Computed values

DD-PBE0 on HSE06 geometries run on hexagonal gallium mononitride, complex formed by interstitial Li and a Mn-for-Ga substitution (Li(i)–Mn(Ga)), charge +1, spin 2, about C1 symmetry, nucleus: Mn with 4 N at 1.91 to 2.13 Å and 1 Li at 2.35 Å, part of the defect and with the most spin (remark: not checked against measurements) finished: ⁵⁵Mn quadrupole coupling constant C_Q = -49.6 MHz